First-principles data

Crystal & Space group & System & Functional & Calculated energy gap [eV] \\
\hline
MnAl2 & Fddd & (010) surface, 7.9 Å film & HSE06 & 0.0 \\
Sr$_{2}$CaAg$_{6}$ & - & (10$\bar{1}$0) thin film, about 7 Å thick ({11-20} on the underlying hexagonal axes), with Au for the outermost Ag & r²SCAN & 0.0 \\